Relaxed structures from a DFT study of Cl on C's site in SiC (P63mc); 4H polytype

They can include metastable forms, forms that only their symmetry keeps from distorting, and reference structures, such as a clean host or a free molecule. Many lattices were held, and may come from another functional. Learned potentials proposed many of the starting structures, and made any amorphous part.

A supercell with the defect (47 C, 1 Cl and 48 Si atoms, charge +3), relaxed in r2SCAN:
96
Lattice="9.2337 5.3311 0 -9.2337 5.3311 0 0 5.3311 10.0772" pbc="T T T"
Si -4.61 2.667 0
Si -1.563 2.654 0.026
Si -6.128 5.321 0.017
Si -3.074 5.33 0.007
Si 6.154 5.33 0.007
Si -0.004 5.353 0.017
Si 3.083 5.352 0.017
Si -4.591 7.985 0.025
Si -1.545 7.998 0
Si 1.54 7.999 0.008
Si -0.027 10.652 0.017
C -1.541 2.664 1.898
C 1.54 2.664 1.87
C -6.145 5.336 1.887
C -3.076 5.33 1.891
C -0.004 5.319 1.888
C 3.083 5.319 1.887
C 6.156 5.33 1.891
C -4.614 7.995 1.898
C -1.551 7.999 1.882
C 1.54 7.996 1.93
C 4.63 7.999 1.882
C -0.009 10.668 1.887
Si -0.002 1.782 2.516
Si -4.607 4.442 2.517
Si -1.545 4.438 2.522
Si 1.54 4.437 2.512
Si 4.626 4.437 2.521
Si -6.151 7.113 2.516
Si -3.08 7.103 2.522
Si -0.042 7.086 2.475
Si 3.123 7.085 2.474
Si 6.161 7.102 2.522
Si -1.546 9.773 2.517
Si 1.54 9.819 2.474
C -1.536 4.442 4.414
C 1.541 4.433 4.408
C -6.155 7.106 4.41
C -3.075 7.108 4.415
C -0.026 7.091 4.386
C 3.108 7.09 4.385
C 6.156 7.108 4.415
C -4.616 9.773 4.414
C -1.543 9.776 4.412
C 1.541 9.804 4.384
C 4.624 9.776 4.412
C 0.003 12.438 4.41
Si 1.541 7.995 4.514
Si -3.069 5.336 5.033
Si 0.006 5.309 5.018
Si 3.076 5.309 5.018
Si -7.693 7.987 5.033
Si -4.616 7.997 5.023
Si -1.554 8.011 5.019
Si 4.634 8.011 5.019
Si 7.696 7.997 5.023
Si -3.085 10.667 5.033
Si -0.019 10.669 5.018
Si 3.099 10.669 5.018
C -0.014 5.311 6.92
C -4.617 7.997 6.914
C -1.564 7.995 6.919
Cl 1.537 7.997 6.871
C 4.641 7.994 6.919
C -6.141 10.642 6.92
C -3.087 10.668 6.925
C -0.01 10.685 6.921
C 3.087 10.684 6.92
C 6.165 10.668 6.925
C -1.538 13.328 6.914
C 1.539 13.316 6.927
Si -1.546 6.219 7.578
Si -6.146 8.843 7.564
Si -3.12 8.899 7.562
Si 6.197 8.899 7.563
Si -4.61 11.549 7.579
Si -1.571 11.582 7.563
Si 1.538 11.559 7.581
Si 4.647 11.582 7.563
Si -0.011 14.175 7.564
Si 1.539 5.873 7.677
Si -0.304 9.06 7.676
Si 3.381 9.059 7.676
C -1.541 6.223 9.459
C 1.539 6.202 9.468
C -6.156 8.883 9.459
C -3.079 8.889 9.451
C -0.017 8.893 9.467
C 3.094 8.893 9.467
C 6.157 8.889 9.45
C -4.615 11.554 9.459
C -1.541 11.555 9.452
C 1.539 11.552 9.467
C 4.619 11.555 9.452
C -0.001 14.214 9.459
Si 1.539 7.997 10.068

A supercell with the defect (47 C, 1 Cl and 48 Si atoms, charge +3), relaxed in HSE06:
96
Lattice="9.2337 5.3311 0 -9.2337 5.3311 0 0 5.3311 10.0772" pbc="T T T"
Si -1.563 2.654 0.026
Si -6.128 5.321 0.017
Si -3.074 5.331 0.007
Si 6.154 5.331 0.006
Si -0.004 5.353 0.017
Si 3.083 5.353 0.017
Si -4.591 7.985 0.025
Si 1.54 7.999 0.008
Si -0.027 10.652 0.017
C -1.541 2.664 1.899
C 1.54 2.664 1.87
C -6.145 5.337 1.888
C -3.076 5.33 1.891
C -0.004 5.319 1.888
C 3.083 5.319 1.888
C 6.155 5.33 1.891
C -4.614 7.995 1.898
C -1.551 7.999 1.882
C 1.54 7.996 1.931
C 4.63 7.999 1.882
C -0.01 10.668 1.888
Si -0.002 1.782 2.516
Si -4.607 4.442 2.517
Si -1.546 4.438 2.521
Si 1.54 4.437 2.512
Si 4.627 4.437 2.521
Si -6.152 7.113 2.516
Si -3.08 7.102 2.521
Si -0.042 7.086 2.474
Si 3.123 7.085 2.474
Si 6.161 7.102 2.521
Si -1.546 9.773 2.517
Si 1.54 9.819 2.474
C -1.536 4.442 4.414
C 1.541 4.432 4.408
C -6.155 7.106 4.41
C -3.075 7.108 4.415
C -0.026 7.09 4.386
C 3.108 7.09 4.386
C 6.156 7.108 4.415
C -4.616 9.773 4.414
C -1.543 9.776 4.412
C 1.541 9.804 4.385
C 4.624 9.775 4.412
C 0.003 12.438 4.41
Si 1.541 7.995 4.516
Si -3.069 5.336 5.033
Si 0.005 5.309 5.017
Si 3.076 5.308 5.017
Si -7.693 7.987 5.033
Si -4.616 7.997 5.023
Si -1.554 8.011 5.019
Si 4.635 8.011 5.018
Si 7.696 7.997 5.023
Si -3.084 10.667 5.033
Si -0.019 10.669 5.017
Si 3.099 10.669 5.017
C -0.014 5.311 6.92
C -4.617 7.997 6.914
C -1.564 7.995 6.919
Cl 1.537 7.997 6.876
C 4.642 7.994 6.918
C -6.14 10.641 6.92
C -3.086 10.668 6.925
C -0.01 10.685 6.92
C 3.087 10.685 6.92
C 6.164 10.668 6.925
C -1.538 13.328 6.914
C 1.539 13.317 6.927
Si -1.547 6.218 7.578
Si -6.146 8.843 7.564
Si -3.12 8.899 7.562
Si 6.197 8.899 7.562
Si -4.61 11.549 7.578
Si -1.571 11.583 7.562
Si 1.538 11.559 7.581
Si 4.647 11.582 7.562
Si -0.011 14.175 7.564
Si 1.539 5.87 7.678
Si -0.307 9.062 7.677
Si 3.383 9.06 7.677
C -3.079 8.889 9.45
C 6.156 8.889 9.45
C -1.541 6.223 9.459
C 1.539 6.202 9.47
C -6.156 8.883 9.459
C -0.017 8.893 9.469
C 3.094 8.893 9.468
C -4.615 11.554 9.459
C -1.541 11.555 9.451
C 1.539 11.552 9.468
C 4.619 11.555 9.451
C 0 14.214 9.459
Si -4.61 7.998 10.076
Si 1.54 7.997 10.068
Si -1.545 13.329 10.076

A supercell with the defect (47 C, 1 Cl and 48 Si atoms, charge +3), relaxed in PBEsol:
96
Lattice="9.2337 5.3311 0 -9.2337 5.3311 0 0 5.3311 10.0772" pbc="T T T"
Si -1.563 2.654 0.026
Si -6.128 5.321 0.017
Si -3.074 5.33 0.006
Si 6.153 5.33 0.006
Si -0.004 5.352 0.017
Si 3.083 5.352 0.017
Si -4.592 7.985 0.025
Si 1.54 7.999 0.011
Si -0.027 10.653 0.017
C -1.541 2.664 1.899
C 1.54 2.663 1.871
C -6.144 5.337 1.889
C -3.076 5.33 1.891
C -0.004 5.318 1.889
C 3.083 5.317 1.889
C 6.155 5.33 1.89
C -4.614 7.995 1.899
C -1.552 8 1.882
C 1.54 7.995 1.935
C 4.631 7.999 1.882
C -0.011 10.668 1.889
Si -0.001 1.783 2.517
Si -4.607 4.442 2.517
Si -1.546 4.437 2.522
Si 1.54 4.436 2.513
Si 4.627 4.437 2.521
Si -6.152 7.114 2.517
Si -3.08 7.102 2.522
Si -0.043 7.085 2.475
Si 3.124 7.084 2.475
Si 6.161 7.102 2.522
Si -1.546 9.773 2.517
Si 1.54 9.82 2.475
C -1.537 4.442 4.414
C 1.541 4.433 4.408
C -6.155 7.107 4.41
C -3.075 7.107 4.414
C -0.03 7.088 4.387
C 3.112 7.087 4.386
C 6.157 7.107 4.414
C -4.615 9.773 4.413
C -1.543 9.776 4.411
C 1.541 9.808 4.386
C 4.624 9.776 4.411
C 0.004 12.439 4.41
Si 1.541 7.995 4.514
Si -3.07 5.336 5.033
Si 0.005 5.309 5.018
Si 3.077 5.308 5.018
Si -7.693 7.988 5.034
Si -4.615 7.997 5.022
Si -1.554 8.011 5.019
Si 4.636 8.01 5.018
Si 7.697 7.997 5.022
Si -3.083 10.667 5.033
Si -0.018 10.67 5.018
Si 3.099 10.67 5.017
C -0.018 5.311 6.918
C -4.617 7.997 6.913
C -1.566 7.992 6.916
Cl 1.536 7.997 6.866
C 4.643 7.99 6.916
C -6.137 10.642 6.918
C -3.085 10.667 6.924
C -0.008 10.688 6.919
C 3.085 10.687 6.918
C 6.163 10.667 6.924
C -1.538 13.328 6.913
C 1.539 13.319 6.926
Si -1.548 6.218 7.578
Si -6.147 8.845 7.565
Si -3.119 8.899 7.562
Si 6.195 8.899 7.562
Si -4.609 11.549 7.578
Si -1.57 11.581 7.563
Si 1.538 11.561 7.582
Si 4.646 11.581 7.562
Si -0.01 14.177 7.565
Si 1.539 5.871 7.678
Si -0.307 9.062 7.677
Si 3.383 9.06 7.676
C -3.078 8.889 9.45
C 6.155 8.889 9.449
C -1.542 6.223 9.459
C 1.539 6.204 9.472
C -6.156 8.883 9.459
C -0.015 8.892 9.471
C 3.093 8.892 9.47
C -4.614 11.554 9.459
C -1.541 11.554 9.451
C 1.539 11.553 9.469
C 4.618 11.554 9.451
C 0 14.214 9.46
Si -4.61 7.998 10.076
Si 1.54 7.996 10.069
Si -1.545 13.329 10.076

A supercell with the defect (47 C, 1 Cl and 48 Si atoms, charge +3), relaxed in RPBE:
96
Lattice="9.2337 5.3311 0 -9.2337 5.3311 0 0 5.3311 10.0772" pbc="T T T"
Si -1.563 2.654 0.026
Si -6.128 5.321 0.017
Si -3.074 5.33 0.006
Si 6.153 5.33 0.006
Si -0.004 5.352 0.017
Si 3.083 5.352 0.017
Si -4.592 7.985 0.025
Si 1.54 7.999 0.011
Si -0.026 10.653 0.017
C -1.541 2.664 1.899
C 1.54 2.663 1.871
C -6.144 5.337 1.889
C -3.076 5.33 1.891
C -0.003 5.318 1.889
C 3.083 5.317 1.889
C 6.155 5.33 1.89
C -4.614 7.995 1.899
C -1.552 8 1.882
C 1.539 7.995 1.935
C 4.631 8 1.882
C -0.011 10.668 1.889
Si -0.001 1.783 2.517
Si -4.607 4.442 2.517
Si -1.546 4.437 2.522
Si 1.54 4.436 2.513
Si 4.627 4.437 2.522
Si -6.152 7.114 2.517
Si -3.08 7.102 2.522
Si -0.043 7.085 2.476
Si 3.124 7.084 2.475
Si 6.161 7.102 2.522
Si -1.546 9.773 2.517
Si 1.54 9.821 2.475
C -1.537 4.442 4.414
C 1.541 4.433 4.408
C -6.155 7.107 4.41
C -3.076 7.107 4.414
C -0.03 7.088 4.387
C 3.112 7.087 4.387
C 6.157 7.107 4.414
C -4.615 9.773 4.413
C -1.543 9.776 4.411
C 1.541 9.809 4.386
C 4.624 9.776 4.411
C 0.003 12.439 4.41
Si 1.541 7.995 4.509
Si -3.07 5.336 5.032
Si 0.005 5.308 5.017
Si 3.077 5.308 5.017
Si -7.693 7.988 5.033
Si -4.616 7.997 5.022
Si -1.555 8.011 5.018
Si 4.636 8.01 5.018
Si 7.697 7.997 5.022
Si -3.084 10.667 5.032
Si -0.019 10.67 5.017
Si 3.099 10.67 5.017
C -0.018 5.312 6.918
C -4.617 7.997 6.913
C -1.566 7.991 6.916
Cl 1.537 7.997 6.868
C 4.643 7.99 6.916
C -6.137 10.642 6.918
C -3.085 10.667 6.924
C -0.008 10.688 6.918
C 3.084 10.688 6.918
C 6.163 10.667 6.924
C -1.538 13.328 6.913
C 1.539 13.319 6.926
Si -1.548 6.218 7.578
Si -6.147 8.845 7.565
Si -3.119 8.899 7.562
Si 6.195 8.899 7.562
Si -4.609 11.549 7.578
Si -1.57 11.581 7.563
Si 1.538 11.561 7.582
Si 4.646 11.581 7.562
Si -0.01 14.177 7.565
Si 1.539 5.868 7.679
Si -0.309 9.063 7.678
Si 3.385 9.061 7.677
C -3.078 8.889 9.45
C 6.156 8.889 9.449
C -1.542 6.223 9.458
C 1.539 6.204 9.472
C -6.156 8.883 9.46
C -0.015 8.892 9.471
C 3.093 8.892 9.47
C -4.615 11.554 9.459
C -1.541 11.554 9.451
C 1.539 11.552 9.469
C 4.618 11.554 9.451
C 0 14.214 9.46
Si -4.61 7.998 10.075
Si 1.54 7.996 10.07
Si -1.545 13.329 10.076
